First-principles data

Within r2SCAN, Al₄Cu₃Co (Im3̄m) is found to have an enthalpy of formation of -0.3 eV per atom.

BiCsS₂ (R3̄m) was studied in r²SCAN+rVV10, where its enthalpy of formation equals -0.9 eV per atom.

Within r2SCAN, MgRuP (Pnma) is found to have an enthalpy of formation of -0.7 eV per atom.

cubic Laves phase Ru₂La was studied in PBEsol, where its enthalpy of formation equals -0.1 eV per atom.

VScSi (P4/nmm) was studied in r²SCAN+rVV10, where its enthalpy of formation equals -0.7 eV per atom.

Experiment gives CrF3 (R-3c) a formation enthalpy of -265.2 kcal/mol, or -2.875 eV/atom (298 K). Within r²SCAN+U, CrF₃ (R3̄c) is found to have an enthalpy of formation of -3.0 eV per atom.

Within HSE06, BiInO3 (Pna21) is found to have an enthalpy of formation of -1.3 eV per atom.

Within r2SCAN, Nb5S4 (I4/m) is found to have an enthalpy of formation of -1.0 eV per atom.

Within r²SCAN+rVV10, Pt₃S₄ (R3̄m) is found to have an enthalpy of formation of -0.4 eV per atom.

ZrSc₈N₆ (R3̄) was studied in r²SCAN+rVV10, where its enthalpy of formation equals -1.8 eV per atom.

Within r2SCAN, Ta₁₁CrN₁₂ (R32) (no spin) is found to have an enthalpy of formation of -1.2 eV per atom.

In experiments on CaTiO3 (Pnma), the formation enthalpy is -397 kcal/mol, or -3.44 eV/atom (perovskite, 298 K). Within r2SCAN, orthorhombic CaTiO3 (Pnma) is found to have an enthalpy of formation of -3.5 eV per atom.

Within r²SCAN+rVV10, chalcopyrite AlCuTe₂ is found to have an enthalpy of formation of -0.4 eV per atom.

Bi8Ge7NbTe20 (Cm) was studied in r²SCAN+rVV10, where its enthalpy of formation equals -0.2 eV per atom.

AuCu3-type Pt₃Lu was studied in r2SCAN, where its enthalpy of formation equals -1.1 eV per atom.

Ni₂Ta (Fd3̄m) (no spin) was studied in r2SCAN, where its enthalpy of formation equals -0.2 eV per atom.

LiSrBS3 (Pnma) was studied in r2SCAN, where its enthalpy of formation equals -1.5 eV per atom.

CoSbSe (P2/m) was studied in r2SCAN, where its enthalpy of formation equals -0.2 eV per atom.

Ni₂₈Si₄₂N (P1) (no spin) was studied in r2SCAN, where its enthalpy of formation equals -0.4 eV per atom.

Experimentally, NiLa (Cmcm) has a formation enthalpy of -49.6 kJ/mol (CrB type). Within r2SCAN, NiLa (Cmcm) is found to have an enthalpy of formation of -0.3 eV per atom.

Within r2SCAN, Ga₁₆Fe₃₁Ti₁₆ (I4̄3m) (no spin) is found to have an enthalpy of formation of -0.1 eV per atom.

KCrO2 (R-3m) was studied in r2SCAN, where its enthalpy of formation equals -2.1 eV per atom.

Within r2SCAN, BeHg₂Te₃ (Cmc2₁) is found to have an enthalpy of formation of -0.3 eV per atom.

Within r2SCAN, PbAs2O4 (P21/c) is found to have an enthalpy of formation of -1.3 eV per atom.